AlGaO4Zn (Imma, No. 74) / r²SCAN / compliances at 0 K (S11): 3.80 1/TPa / compliances at 0 K (S22): 3.84 1/TPa / compliances at 0 K (S33): 5.96 1/TPa / compliances at 0 K (S12): 0.02 1/TPa / compliances at 0 K (S13): -2.04 1/TPa / compliances at 0 K (S23): -2.26 1/TPa
C3Ta2Ti (Immm, No. 71) / r²SCAN / compliances at 0 K (S11): 1.90 1/TPa / compliances at 0 K (S22): 1.55 1/TPa / compliances at 0 K (S33): 1.92 1/TPa / compliances at 0 K (S12): -0.24 1/TPa / compliances at 0 K (S13): -0.56 1/TPa / compliances at 0 K (S23): -0.25 1/TPa